When SrAg2 (space group P6/mmm) is calculated with DFT (r2SCAN), the reflectivity (450 nm) is 62 %, the reflectivity (550 nm) is 67 %, the reflectivity (633 nm) is 62 % and the reflectivity (650 nm) is 61 %.
We ran DFT (r2SCAN) on TiTaW14 (space group Cmmm) and found that its reflectivity (450 nm) is 52 %, its reflectivity (550 nm) is 54 %, its reflectivity (633 nm) is 58 % and its reflectivity (650 nm) is 59 %.
We ran DFT (r2SCAN) on TaV5 (space group P63/mmc) and found that its reflectivity (450 nm) is 59 %, its reflectivity (550 nm) is 66 %, its reflectivity (633 nm) is 65 % and its reflectivity (650 nm) is 64 %.
When CaNi2Al3 (space group P6/mmm) is calculated with DFT (r2SCAN), the reflectivity (450 nm) is 49 %, the reflectivity (550 nm) is 44 %, the reflectivity (633 nm) is 47 % and the reflectivity (650 nm) is 47 %.
We ran DFT (r2SCAN) on Y3TeO7 (space group Cmcm) and found that its reflectivity (450 nm) is 16 %, its reflectivity (550 nm) is 14 %, its reflectivity (633 nm) is 13 % and its reflectivity (650 nm) is 12 %.
When PdPt5B3 (space group C2/m) is calculated with DFT (r2SCAN), the reflectivity (450 nm) is 43 %, the reflectivity (550 nm) is 48 %, the reflectivity (633 nm) is 48 % and the reflectivity (650 nm) is 48 %.
We ran DFT (r2SCAN) on Ti3Rh4Au (space group P4/mmm) and found that its reflectivity (450 nm) is 59 %, its reflectivity (550 nm) is 56 %, its reflectivity (633 nm) is 59 % and its reflectivity (650 nm) is 59 %.
We ran DFT (r2SCAN) on BaMo3Se3 (space group P63/m) and found that its reflectivity (450 nm) is 38 %, its reflectivity (550 nm) is 38 %, its reflectivity (633 nm) is 35 % and its reflectivity (650 nm) is 34 %.
When LaRu2Ga2C (space group P4/mmm) is calculated with DFT (r2SCAN), the reflectivity (450 nm) is 42 %, the reflectivity (550 nm) is 47 %, the reflectivity (633 nm) is 48 % and the reflectivity (650 nm) is 50 %.
We ran DFT (r2SCAN) on LaScSe2 (space group R3m) and found that its reflectivity (450 nm) is 14 %, its reflectivity (550 nm) is 17 %, its reflectivity (633 nm) is 36 % and its reflectivity (650 nm) is 40 %.
We ran DFT (r2SCAN) on ScCo2Ni4 (space group I4/mmm) and found that its reflectivity (450 nm) is 62 %, its reflectivity (550 nm) is 60 %, its reflectivity (633 nm) is 61 % and its reflectivity (650 nm) is 62 %.
When Ca2AuZn (space group P21/m) is calculated with DFT (r2SCAN), the reflectivity (450 nm) is 53 %, the reflectivity (550 nm) is 64 %, the reflectivity (633 nm) is 73 % and the reflectivity (650 nm) is 74 %.
We ran DFT (r2SCAN) on ZrNbGa6 (space group P4/mmm) and found that its reflectivity (450 nm) is 57 %, its reflectivity (550 nm) is 54 %, its reflectivity (633 nm) is 51 % and its reflectivity (650 nm) is 51 %.
When CaLaAgSn (space group F-43m) is calculated with DFT (r2SCAN), the reflectivity (450 nm) is 63 %, the reflectivity (550 nm) is 53 %, the reflectivity (633 nm) is 46 % and the reflectivity (650 nm) is 45 %.
We ran DFT (r2SCAN) on Ba2Pt2Au (space group C2/c) and found that its reflectivity (450 nm) is 41 %, its reflectivity (550 nm) is 43 %, its reflectivity (633 nm) is 44 % and its reflectivity (650 nm) is 44 %.
When BaSrNi4Si2 (space group P-6m2) is calculated with DFT (r2SCAN), the reflectivity (450 nm) is 47 %, the reflectivity (550 nm) is 46 %, the reflectivity (633 nm) is 49 % and the reflectivity (650 nm) is 51 %.
When Sr2RuZn6 (space group P-3m1) is calculated with DFT (r2SCAN), the reflectivity (450 nm) is 62 %, the reflectivity (550 nm) is 61 %, the reflectivity (633 nm) is 62 % and the reflectivity (650 nm) is 62 %.
We ran DFT (r2SCAN) on CoNi2Pt (space group I4/mmm) and found that its reflectivity (450 nm) is 69 %, its reflectivity (550 nm) is 67 %, its reflectivity (633 nm) is 67 % and its reflectivity (650 nm) is 67 %.
When Pr2Ir3Ge5 (space group Ibam) is calculated with DFT (r2SCAN), the reflectivity (450 nm) is 43 %, the reflectivity (550 nm) is 42 %, the reflectivity (633 nm) is 44 % and the reflectivity (650 nm) is 44 %.
When Ho7Rh3 (space group P63mc) is calculated with DFT (r2SCAN), the reflectivity (450 nm) is 51 %, the reflectivity (550 nm) is 49 %, the reflectivity (633 nm) is 53 % and the reflectivity (650 nm) is 54 %.
When ErPt3 (space group Pm-3m) is calculated with DFT (r2SCAN), the reflectivity (450 nm) is 65 %, the reflectivity (550 nm) is 56 %, the reflectivity (633 nm) is 45 % and the reflectivity (650 nm) is 45 %.
When Mg8Ga2Ge (space group C2/m) is calculated with DFT (r2SCAN), the reflectivity (450 nm) is 72 %, the reflectivity (550 nm) is 70 %, the reflectivity (633 nm) is 69 % and the reflectivity (650 nm) is 69 %.
When Ca3PdSi3 (space group C2/m) is calculated with DFT (r2SCAN), the reflectivity (450 nm) is 45 %, the reflectivity (550 nm) is 40 %, the reflectivity (633 nm) is 37 % and the reflectivity (650 nm) is 36 %.
We ran DFT (r2SCAN) on Sc3Rh5Pd2P2 (space group I4/mmm) and found that its reflectivity (450 nm) is 51 %, its reflectivity (550 nm) is 56 %, its reflectivity (633 nm) is 56 % and its reflectivity (650 nm) is 55 %.